{"formula": "CaY2Al6", "sg": "P6/mmm", "xc": "DFT-r2SCAN", "atomic volume [Å³ per atom]": 21.4}
{"formula": "La6Mg5Zn", "sg": "Cmmm, No. 65", "xc": "DFT-r2SCAN", "electron occupation of the 5d subshell per lanthanum atom": 2.7, "occupied La 5d band center relative to the Fermi level [eV]": -1.14, "electron occupation of the 4f subshell per lanthanum atom": 0.1, "occupied La 4f band center relative to the Fermi level [eV]": -0.66, "electron occupation of the 3d subshell per zinc atom": 10, "occupied Zn 3d band center relative to the Fermi level [eV]": -7.00}